Computed values

| Formula | Symmetry | System | Theory | Result |
|---|---|---|---|---|
| CrMo2Pd4Pt4W | Pmm2, #25 | - | MACE-MPA-0 (machine-learned potential) | transverse speed of sound in a polycrystal 2.644 km/s; elastic Debye temperature 354.7 K |
| KNb3O9Sr2 | P-3m1, #164 | barium at the strontium position, 1 in 4 | BEEF-vdW | density of states within about 0.4 eV of the Fermi level 0.216 states/eV per atom |
| LaNi2ScSi2 (11-20) surface | P-3m1, #164 | 4.1 Å film | DFT (PBEsol) | surface energy 1.61 J/m2 |
| Au3Cu7 | P-1, #2 | neutral copper-on-gold antisite (next to 2 Au and 10 Cu), 30-atom cell | r2SCAN+SOC | density of states within about 0.4 eV of the Fermi level 0.283 states/eV per atom |